Q: What does vdW-DF-cx give for Cs2TeS2 (space group Cmc21)?
A: The enthalpy of formation is -0.98 eV per atom.

Task: estimate the RPA@r2SCAN result for Sr2AlVO6 (space group Fm-3m) (remark: doubtful: it includes the strain energy of another functional's geometry).
Answer: enthalpy of formation -3.09 eV per atom

Task: estimate the SevenNet-l3i5 (machine-learned potential) result for PdPtSi2 (space group Pmn21).
Answer: enthalpy of formation -0.63 eV per atom

Q: What does LDA give for Cu3Au-type TiIr3?
A: The enthalpy of formation is -0.74 eV per atom.

Q: What does PBEsol give for La2ScIn3Te6 (space group Cm)?
A: The enthalpy of formation is -0.91 eV per atom.

Q: What does BEEF-vdW give for Ti2Te (space group P63/mmc)?
A: The enthalpy of formation is -0.24 eV per atom.

Q: What does r2SCAN+D3(BJ)-ATM give for RbCdBiF6 (space group P312) (remark: doubtful: it includes the strain energy of another functional's geometry)?
A: The enthalpy of formation is -2.60 eV per atom.

Task: estimate the MACE-MPA-0 (machine-learned potential) result for TiNb2GaC3 (space group R3m).
Answer: enthalpy of formation -0.09 eV per atom

Task: estimate the PET-OMat-S (machine-learned potential) result for Sr2GeSe3 (space group P-3m1).
Answer: enthalpy of formation -1.39 eV per atom

Q: What does r2SCAN give for TaNi (space group P4/nmm)?
A: The enthalpy of formation is -0.24 eV per atom.

Q: What does r2SCAN+D4 give for Sb2S2Te (space group R-3m)?
A: The enthalpy of formation is -0.18 eV per atom.

Task: estimate the HSE06 result for Sc3Zn2Ga (space group P-3m1) (remark: doubtful: it includes the strain energy of another functional's geometry).
Answer: enthalpy of formation -0.51 eV per atom

Q: What does HSE06 give for Ge2S3Te (space group P3m1) (remark: doubtful: it includes the strain energy of another functional's geometry)?
A: The enthalpy of formation is -0.08 eV per atom.

Task: estimate the SevenNet-l3i5 (machine-learned potential) result for ordered RuTa0.5Nb0.5N2 (space group P3m1) (remark: doubtful: it relaxed to a cell whose proportions differ from the given one's by over 8%).
Answer: enthalpy of formation -0.31 eV per atom

Task: estimate the r2SCAN+D3(BJ) result for CuGaTe2 (space group P-4m2) (remark: doubtful: it includes the strain energy of another functional's geometry).
Answer: enthalpy of formation -0.32 eV per atom
Experimentally, CuGaTe2 (I-42d) has a formation enthalpy of -168.2 kJ/mol, or -0.4358 eV/atom.

Q: What does PBEsol give for ZrTi2O6 (space group Cm)?
A: The enthalpy of formation is -3.22 eV per atom.

Task: estimate the PBEsol result for TiSiO4 (space group Pnc2).
Answer: enthalpy of formation -2.89 eV per atom

Q: What does TM give for BaPbF6 (space group R-3m)?
A: The enthalpy of formation is -2.82 eV per atom.

Task: estimate the vdW-DF-C09 result for ScAg2Si2 (space group I4/mmm).
Answer: enthalpy of formation -0.28 eV per atom

Q: What does PBEsol give for PtAuIn (space group Imma)?
A: The enthalpy of formation is -0.28 eV per atom.

Task: estimate the r2SCAN+SOC result for LaYRu2Ge2Si4 (space group Amm2).
Answer: enthalpy of formation -0.69 eV per atom

Q: What does r2SCAN give for BaAg2SiS4 (space group I222)?
A: The enthalpy of formation is -1.09 eV per atom.

Task: estimate the r2SCAN+D3(BJ) result for ordered Mg0.2Cd0.2Zn0.6S (space group R3m) (remark: doubtful: it includes the strain energy of another functional's geometry).
Answer: enthalpy of formation -1.11 eV per atom

Q: What does RPA@r2SCAN give for AgGaPH (space group P3m1)?
A: The enthalpy of formation is 0.11 eV per atom.

Q: What does WC give for NaLuBi2O6 (space group R3)?
A: The enthalpy of formation is -1.78 eV per atom.

Task: estimate the HSE06 result for TaSi2C3 (space group P3m1).
Answer: enthalpy of formation -0.03 eV per atom

Task: estimate the PBEsol result for K2LuAlO4 (space group P2/m).
Answer: enthalpy of formation -2.53 eV per atom

Q: What does OFR2 give for LaZnSi (space group Pmmm) (remark: doubtful: it includes the strain energy of another functional's geometry)?
A: The enthalpy of formation is -0.69 eV per atom.

Task: estimate the HSE06 result for CsKSe (space group F-43m).
Answer: enthalpy of formation -1.15 eV per atom

Q: What does PET-OMat-S (machine-learned potential) give for NiZn2 (space group P-3m1)?
A: The enthalpy of formation is -0.09 eV per atom.

Task: estimate the r2SCAN result for CaN6 (space group Fddd).
Answer: enthalpy of formation -0.20 eV per atom
In experiments on it, the formation enthalpy is 3.5 kcal/mol (298 K).

Task: estimate the SevenNet-0 (machine-learned potential) result for NiAuIn (space group Imma) (remark: doubtful: it relaxed to a cell whose proportions differ from the given one's by over 8%).
Answer: enthalpy of formation -0.13 eV per atom